DFT results

Formula  Symmetry  System  Theory  Remark  Result
β-phase Ga₂O₃ (C2/m) doped on Ga sites to Mo/(Mo + Ga) = 1.67 at.% (6.3×10²⁰ Mo atoms/cm³)  -  neutral dopants periodically arranged on sites with 6-fold oxygen coordination, undoped lattice constants from r2SCAN, SOC omitted  LAK on r2SCAN geometries  not checked against measurements  magnetic moment per dopant 3 μB; magnetic moment on Mo 2.54 μB; magnetic moment on Mo's neighbors 0.13 μB
In+Nb co-substituted ZrO₂ with the tetragonal P42/nmc structure (cation-site fractions: 6.25% In, 6.25% Nb)  -  zero stress, one Zr₂₈In₂Nb₂O₆₄ special quasirandom structure (SQS)  HSE06 hybrid DFT  the same calculation in r2SCAN+rVV10 missed its lab check  mean static permittivity (at fixed strain) 62.1; lowest principal static permittivity (at fixed strain) 18.5; middle principal static permittivity (at fixed strain) 78.4; highest principal static permittivity (at fixed strain) 89.4
niobium-doped R3m InGaZnO₄ with a dopant concentration of 1.4×10²¹ cm⁻³ (11.1% of the zinc sites)  -  gallium and zinc occupying different crystal layers, neutral dopant superlattice, r2SCAN cell parameters of the undoped host, SOC excluded  TASK on r2SCAN geometries  the same calculation in HSE06 missed its lab check  theoretical change in the band gap (undoped host with as many electrons in jellium) -0.034 eV; rise of the absorption edge (undoped host with as many electrons in jellium) 1.244 eV; optical effective mass (undoped host with as many electrons in jellium) 0.473 m_e; unscreened plasma energy (undoped host with as many electrons in jellium) 1.99 eV
fluorinated α-Al₂O₃ (0001) surface with an F coverage of 10.2 nm⁻²  -  ligand transfer F* + AlCl(CH3)2 → Cl* + AlF(CH3)2, which hands Cl to a top Al atom (originally bonded to 2 O and 2 F), periodic surface cell, 1.37 nm² in area  r2SCAN+rVV10  not checked against measurements; the starting site has a lower form  adsorption energy before reaction (negative if bound) -1.77 eV; reaction energy (from the separated reactants to the separated products) -0.02 eV; reaction energy (from the separated reactants to the adsorbed products, before desorption) -2.04 eV; desorption energy of the gaseous product 2.02 eV
Xe–La pair (neutral atoms, isolated)  -  lowest state found, E_int/V_nn, with V_nn the nuclear repulsion energy  scalar-relativistic r2SCAN  not checked against measurements  screening function (0.35 Å apart) 0.0848; screening function (0.4 Å apart) 0.0669; screening function (0.45 Å apart) 0.0538; screening function (0.5 Å apart) 0.0431; screening function (0.6 Å apart) 0.0283; screening function (0.7 Å apart) 0.0201
a-InGaZnO₄  -  Ga atom (bonded to 5 O; 3.37 Å from the defect) at interstitial H (charge -1; as a hydroxyl; nearest metals Zn at 2.4 Å, Ga at 2.7 Å, In at 2.8 Å, In at 2.9 Å and Zn at 3.3 Å)  HSE06 on r2SCAN geometries  such values missed their lab check; a learned potential made the glass; metals trap two of the electrons, and in HSE06 such forms are almost never as stable as charge +1; includes a lasting rearrangement of the glass  quadrupole coupling C_Q of ⁷¹Ga 14.3 MHz
amorphous SiO₂ (4.1 OH/nm²)  -  etch step (*O)3SiF + HCl(g) → (*O)2SiClF + *OH (HCl breaking the Si-O back bond), bonded neighbors of one Si in the initial state: F (1.59 Å), O (1.60 Å), O (1.63 Å), O (1.63 Å), lateral cell area 1.45 nm²  rev-vdW-DF2//r2SCAN+rVV10  r2SCAN+rVV10 missed its lab check on barriers; one patch of a glass that a learned potential made; one site of one small amorphous model; the reference surface relaxed to a lower form; the surface is metastable, as it has a lower form  activation barrier (from the adsorbed state) 1.39 eV; transition-state energy (relative to the separated reactants) 0.97 eV; reverse barrier 1.43 eV
clean tungsten (110) surface  -  reaction [S]* + Mo(PhEt)2 → [S]Mo(PhEt)* + PhEt (Mo(PhEt)2 = bis(ethylbenzene)molybdenum) at a full inhibitor layer of butanethiol (bound by BuSH → C4H9* + S* + ½ H2; 2.7 per nm²), 1.48 nm² surface unit cell, gas-phase pressure of 10 Pa  transition-state theory on optB88-vdW//r2SCAN+rVV10  not checked against measurements; from a constrained structure, not a true saddle; with estimated vibrations  log10 of the rate constant of the reaction from the adsorbed state in s⁻¹ (250 °C) -8.4
In-Ga-Zn oxide (amorphous, 5:1:6 metal atomic ratio)  -  In atom (bonded to 6 O; 3.59 Å from the defect) at an O vacancy holding two H (charge 0; as two H on metals; the missing O was bonded to 1 In, 1 Ga and 1 Zn; nearest metals Zn at 1.9 Å, Ga at 1.9 Å, In at 2.3 Å, Zn at 3.4 Å and Zn at 3.5 Å)  r2SCAN meta-GGA  not checked against measurements; a learned potential made the glass; with the core hole its sign may differ  initial-state In 1s binding-energy shift (relative to its element's mean in the defect-free film) 0.21 eV; initial-state In 1s binding-energy shift (relative to the same atom without the defect) 0.06 eV
the reaction OH* → H* + O* on Al/Sc-terminated Al3Sc(111)  -  -  optB88-vdW//rev-vdW-DF2  the same calculation in rev-vdW-DF2 missed its lab check  activation barrier from the adsorbed reactant 0.89 eV
electron-induced loss of a singly charged fluorine cation from gas-phase S₂F₂ leaving neutral SSF and 2 free electrons  -  parent molecule: disulfur difluoride  CCSD(T)//ωB97X-D3(BJ)  not checked against measurements  thermochemical threshold energy at 0 K 20.43 eV
beta-Si3N4  P63/m  C on Si's site next to C on Si's site, charge -1, spin 1/2, about C1 symmetry, nucleus: N with 1 C at 1.45 Å and 2 Si at 1.75 to 1.77 Å, 1.45 Å from the atom with the most spin  r2SCAN on HSE06 geometries  this charge is never the stable one  quadrupole coupling eQVzz/h of ¹⁴N -3.41 MHz; net spin on the atom (in its Voronoi cell) 0.070 electrons
reaction CH₃CH₂CH(a) → CH₃CH₂C(a) + H(a) on δ-Ni₂Si(100), Ni termination, b < a < c axis convention  -  -  rev-vdW-DF2  not checked against measurements  reaction energy (each species adsorbed separately) 0.21 eV
W on In's site with added H near the interface of amorphous Al2O3 on amorphous In3GaZn2O8  -  6.5 Å into the amorphous In3GaZn2O8 from interface 1  TASK  one site in one model; the glass itself may hold the carrier; the same calculation in HSE06 missed its lab check  transition level above valence band of amorphous In3GaZn2O8 (+4/+3) 1.32 eV
the reaction Al(Me-amd)Cl2* → AlCl2* + Me-amd* on Al/Ni-terminated NiAl(110)  -  Me-amd: N,N'-dimethylacetamidinate  rev-vdW-DF2  this method missed its lab check; the top lies below the separated reactants or products  activation barrier from the adsorbed reactant 0.37 eV; energy of the transition state relative to the gas-phase reactant -1.18 eV
half-Heusler MgCuBi  -  cell and coordinates from the r²SCAN meta-GGA  LAK + Boltzmann transport with a constant mean free path  the same calculation in r2SCAN missed its lab check  apparent carrier density from the size of the mean Hall coefficient at 295 K 5.11 ×10²² cm⁻³; Hall mobility at 295 K per nm of mean free path 0.370 cm²/(V s)